First-principles data

Calculations on O3 Si1 Zn1 (space group R32) (+1.5% strain applied along the [11-20] axis) with PBEsol yield an electron band mass of 0.32 m₀.
Measurements on Mg0.5Zn0.5O (alloy) find a band gap of 4.5 eV (film). With HSE06@PBE, we obtain for ordered Mg0.5Zn0.5O (space group Pm) ((001) in-plane biaxial strain of +1%) a calculated E_g of 3.87 eV.
Calculations on SrCaO2 (space group P-6m2) (+2% uniaxial strain along [1-100], other dimensions held) with PBEsol yield an average distance from each atom to its closest neighbor of 2.460 Å, a minimum first-shell coordination distance d_min of Ca of 2.439 Å and a d_max from Ca to its first coordination shell of 2.476 Å.
With PBE, we obtain for GeSiO4 (space group I41md) a unit-cell edge length a of 6.182 Å, a length of lattice vector c of 5.618 Å, a density of 5.095 g/cm3 and an average distance from each atom to its closest neighbor of 1.805 Å.
Calculations on MgS (space group F-43m) with revPBE yield a shear modulus (VRH average) of 20.07 GPa, an E_Hill of 53.38 GPa, a C11 of 67.19 GPa, a C12 of 44.93 GPa and a C44 of 29.76 GPa.
With PBEsol, we obtain for Ge3 Ni2 Pt4 (space group Amm2) (uniaxially strained by +1% along [001], zero transverse strain) (remark: doubtful) a density of states within about 0.2 eV of the Fermi energy of 0.277 states/eV per atom.
With r²SCAN, we obtain for Hf2 K1 O6 Sc1 (space group Amm2) a density of 6.544 g/cm3, an average distance from each atom to its closest neighbor of 2.085 Å, a unit-cell edge length a of 8.136 Å, a length of lattice vector b of 5.659 Å, a length of lattice vector c of 5.919 Å and an avg. NN distance at the Hf site (6 neighbors) of 2.069 Å.
With AM05, we obtain for Bi1 O3 Ru1 (space group P4mm) a density of states within about 0.4 eV of the Fermi energy of 0.549 states/eV per atom.
Calculations on La4 Ni1 O8 Pd1 (space group C2/m) with HSE06 (remark: not the ground state) yield a maximum local spin moment of 1.663 μB.
Calculations on YOI (space group P4/nmm) (on the lattice of BiOI) with PBE+D3(BJ) yield a frequency of the lowest Γ-point optical mode (negative values denote imaginary frequencies) of 47.35 cm-1, a mean electronic dielectric constant ε_∞ of 4.793, an orientationally averaged refractive index in the long-wavelength limit of 2.189 and a Δn (n_e − n_o) of -0.209.
With LDA, we obtain for Cu1 Fe1 Se2 (space group P3m1) ((0001) in-plane biaxial strain of -1.5%) a magnetic moment of 0.88 μB/atom.
With LDA, we obtain for CdI2-type SnSe2 (+1.5% strain applied along the [1-100] axis) a frequency of the lowest Γ-point optical mode (negative values denote imaginary frequencies) of 130.0 cm-1.